compound & symmetry & system & method & remark & result \\
\hline
Ba3 Ge2 Si2 & Immm & neutral germanium interstitial, relative to the pure elements, supercell of 35 atoms & HSE06 & doubtful: it includes the strain energy of another functional's geometry & formation energy E_f 0.84 eV \\
ScZrBi & I4/mmm & Hf substituting for Zr, 1 in 10 & BEEF-vdW & doubtful: it includes the strain energy of another functional's geometry & substitution energy E_sub 0.32 eV \\
Mo1 S1 Se3 Te2 W2 & Cm & - & LDA & doubtful: it includes the strain energy of another functional's geometry & energy of mixing ΔE_mix (reference states: W2MoS4Te2 and W2MoSe4Te2, both in space group Cm) 0.819 meV/atom \\
ScPdSi & P31m & - & HSE06 & - & electronic density of states near the Fermi level (within about 0.4 eV) 0.399 states/eV per atom \\
Fr3 I1 O1 (10-10) surface & P6_3/mmc & 21.1 Å thick film & PBEsol & - & E_vac − E_CBM 1.97 eV \\
ZrCo2BSi & I4mm & C substituting for B, 1 in 5 & GAM & doubtful: it includes the strain energy of another functional's geometry & substitution energy E_sub 1.82 eV \\
Li2Ag2TiS4 & I-42m & V substituting for Ti, 1 in 4 & r2SCAN+D3(BJ)-ATM & - & substitution energy E_sub 1.87 eV \\
Ba1 Pt2 Sb2 & C2/m & - & r2SCAN+rVV10+SOC & - & electronic density of states near the Fermi level (within about 0.2 eV) 0.525 states/eV per atom \\
C1 O2 Zr6 & - & (10-10) thin film, film thickness ~15 Å, plane indexed on the ordered lattice, N replacing the outermost O atoms & PBEsol & - & electronic density of states near the Fermi level (within about 0.2 eV) 0.846 states/eV per atom \\
Cd4 Se1 Te6 Zn3 & R3m & neutral tellurium-site vacancy (site 4 of 6), 42-atom host supercell & r2SCAN & - & average displacement of first-nearest-neighbor atoms away from the defect site -0.326 Å; maximum host-atom displacement Δr_max 1.110 Å \\
platinum disulfide (PtS2) & R-3m & 2D sheet, 2L & rev-vdW-DF2 & doubtful & effective mass of electrons 0.36 m0 \\
Hf2TiS4Se2 & - & neutral S vacancy (next to 3 Hf) in a sheet, 27-atom cell & TPSS & - & cell spin magnetic moment 2 μ_B; maximum local spin moment 0.547 μ_B \\
Mo2 S5 Se3 Sn2 & Cm & 2D sheet, 1-layer-thick film & r2SCAN+D3(BJ) & doubtful & E_vac − E_CBM 5.17 eV \\
La2 Pd1 Rh2 & Immm & - & PBEsol & - & bulk modulus B 109 GPa \\
Co1 P1 Pd1 (100) surface & P4/nmm & 3.6 Å thick film & r2SCAN+rVV10 & doubtful & work function Φ 4.87 eV \\
Au1 Co1 In3 & P3m1 & lead-for-indium substitution (9-fold site), on 1 of 18 sublattice sites & BLYP & - & electronic density of states near the Fermi level (within about 0.4 eV) 0.422 states/eV per atom \\